DFT results

With DD-PBE0 on HSE06 geometries, we obtain for Ni on Ga's site in wurtzite GaN in P63mc (charge 0, spin 3/2, about C3v symmetry, nucleus: Ga with 4 N at 1.95 Å, 5.51 Å from the atom with the most spin, mean of 3 alike) (remark: the isotropic part lacks core polarization) an A_iso(⁶⁹Ga) of -0.96 MHz and an axial hyperfine coupling constant b of ⁶⁹Ga (with A∥ = a + 2b) of 0.12 MHz.